Computed values

Sn<sub>4</sub>TeS<sub>7</sub> (P3m1), +3% biaxial strain in the (0001) plane, other dimensions held
functional: r2SCAN+D3(BJ)
effective mass of electrons: 0.49 mₑ

cubic SrTaO<sub>3</sub>, +4.5% biaxial strain in the (110) plane
functional: PET-MAD-S 1.6 (machine-learned potential)
average volume per atom: 13.7 Å3/atom

lanthanum manganese oxide La<sub>2</sub>MnO<sub>4</sub> (I4/mmm)
functional: DFT-r2SCAN
density ρ: 6.714 g/cm³
mean nearest-neighbour distance: 2.144 angstrom
a-axis lattice constant: 3.911 angstrom
lattice parameter c: 12.83 angstrom
average distance from the Mn site to its 4 nearest neighbors: 1.956 angstrom

Na2Li2MgZnTe4 (Cm), +1.2% uniaxial strain along [010]
functional: r2SCAN+rVV10
calculated minimum direct energy gap: 1.614 eV

Y2Mn3FeSi4 (P-4m2)
functional: PET-OMat-S (machine-learned potential)
bulk modulus K: 127 GPa

yttrium indium nitride Y<sub>3</sub>InN (Pm-3m), on the lattice of Y3TiN
functional: DFT-r2SCAN
longitudinal sound velocity v<sub>l</sub> (polycrystalline): 5.563 km s⁻¹
transverse sound velocity v<sub>t</sub> of the polycrystalline aggregate: 3.423 km s⁻¹
Debye temperature from elastic constants: 398.9 K

Mg<sub>3</sub>Be<sub>2</sub>Se<sub>4</sub>Te (R3m)
functional: PET-OMat-S (machine-learned potential)
enthalpy of formation: -0.87 eV/atom

Sr<sub>2</sub>Ca<sub>2</sub>Sb<sub>2</sub>Se (I4/mmm), on the lattice of Ba2Ca2Sb2Se
functional: WC
effective mass of electrons: 0.10 mₑ

LaAg<sub>2</sub>BiO<sub>2</sub>Se<sub>2</sub> (P4mm)
functional: DFT-PBEsol
effective mass of electrons: 0.17 mₑ

VRuCoNi intermetallic (Pmmm)
functional: LDA (VWN)
calculated electronic band gap: 0.00 eV

NbMo<sub>3</sub>Co<sub>3</sub> intermetallic (P-6m2), -0.75% uniaxial strain along [11-20]
functional: HSEsol
calculated electronic band gap: 0.00 eV

Pt<sub>2</sub>Ni intermetallic (Immm), no spin
functional: WC
remark: doubtful: it includes the strain energy of another functional's geometry
relative energy E<sub>rel</sub> (FM-initialized state taken as zero): 32.26 meV per Ni atom